First-principles data

Calculations on a neutral Nb-site vacancy (V(Nb)) (next to 2 Nb and 6 Ru) in RuNb2 (space group No. 164) (Ru-rich limit, 54-atom supercell) with DFT-HSE06 (remark: doubtful: it includes the strain energy of another functional's geometry) yield a formation energy of 3.23 eV.
Calculations on neutral interstitial Li (Li(i)) in Zr3HfS6Se2 (space group No. 1) (pure-element reservoirs, 24-atom supercell) with r2SCAN+D3(BJ) yield a formation energy of -1.91 eV.
With DFT-PBEsol, we obtain for a neutral Ba-on-Sr antisite defect (Ba(Sr)) in SnAl5Sr2Ba3 (space group No. 187) (pure-element reservoirs, 33-atom supercell) a formation energy of -0.09 eV.
With PET-OMAD-S (machine-learned potential), we obtain for a neutral Mo-site vacancy (V(Mo)) (next to 6 Te) in MoWS2SeTe (space group No. 156) (pure-element reservoirs, 36-atom supercell) (remark: doubtful: it includes the strain energy of another functional's geometry) a formation energy of 2.03 eV.